DFT results

* gallium substituting for aluminum near the interface of amorphous Al2O3 on amorphous InGa3Zn2O8, 2.0 Å deep in the a-Al2O3 layer measured from interface 2, bonded to 4 O: HSE06 (remark: one site in one model; shallow levels aren't counted) energetically favored charge state with the Fermi level at the top of the valence band of amorphous InGa3Zn2O8 1 e, defect charge state with the Fermi level at the conduction band edge of amorphous InGa3Zn2O8 0.00 e
* MoO2(acac)2* → MoO(acac)2* + O* step on the (321) facet of Mo with a preadsorbed Si layer of 5.4 per nm², 1.67 nm² cell, acac: acetylacetonate: harmonic transition-state theory on optB88-vdW//rev-vdW-DF2 (remark: the same calculation in rev-vdW-DF2 missed its lab check on clean surfaces' barriers; may be too fast, as any rise to the separated fragments isn't counted) log₁₀ of the forward rate constant kf (s⁻¹) at 200 °C 10.8, log₁₀ of the forward rate constant kf (s⁻¹) at 300 °C 11.0, log₁₀ of the forward rate constant kf (s⁻¹) at 400 °C 11.2, log10 γ at 300 °C, γ = reaction probability per gas-surface collision 0.0
* α-cristobalite SiO2(101) with 4.9 single silanols per nm², adsorbed product of the step O-Zr(NMe2)3* + O → O-Zr(NMe2)2(NMeCH2)* + OH (earlier: Zr(NMe2)4 binds at O-H and loses NMe2 as HNMe2), coverage 0.61 per nm²: r²SCAN on r²SCAN+rVV10 geometries (remark: the product may have lower forms) E_vac(with adsorbate) − E_vac(without adsorbate) -0.37 eV
* hafnium nitride (Fm-3m), freestanding [110]-oriented nanowire, 1.05 nm in diameter,, Hf12N12 per period, 24 atoms in total: r2SCAN (remark: magnetic here, unlike the bulk, perhaps spuriously) DOS at EF 0.178 states/(eV atom)